First-principles data

formula; symmetry; case; theory; remark; average volume per atom [Å^3/atom]
F; R-3m; at 4 GPa; SevenNet-0+D3(BJ) (machine-learned potential); doubtful: it relaxed to a cell whose proportions differ from the given one's by over 8%; 13